silver metaborate [Cc, #9] by r2SCAN meta-GGA → silver electric field gradient (Vzz) -17.4 ×10²¹ V/m², asymmetry parameter η of the Ag EFG tensor 0.28, boron electric field gradient (Vzz) 2.60 ×10²¹ V/m², asymmetry parameter η of the B EFG tensor 0.27, magnitude of the B quadrupole coupling constant 2.55 MHz, highest-frequency B NQR line 1.29 MHz
CaGe [Cmcm, #63] by r2SCAN meta-GGA → calcium electric field gradient (Vzz) -0.89 ×10²¹ V/m², asymmetry parameter η of the Ca EFG tensor 0.04, magnitude of the Ca quadrupole coupling constant 0.875 MHz, highest-frequency Ca NQR line 0.187 MHz, germanium electric field gradient (Vzz) -11.6 ×10²¹ V/m², asymmetry parameter η of the Ge EFG tensor 0.60